Simulation summary

1. BaGa (I4/mmm, No. 139), neutral C at an interstitial site, 64 atoms/cell: SOGGA11 near-Fermi-level density of states (DOS, window half-width ≈ 0.4 eV) 0.705 states/eV per atom